First-principles data

reaction Al(EtCp)Cl* → AlCl* + (EtCp)* on Al/Ru-terminated RuAl(110) by r²SCAN+rVV10//rev-vdW-DF2 (remark: this method puts whole depositions too far uphill; an adsorbate's ring lies on the surface, and has nearly left its metal; the slab's lower magnetic state isn't used) -> ΔE_rxn (species adsorbed separately) -0.43 eV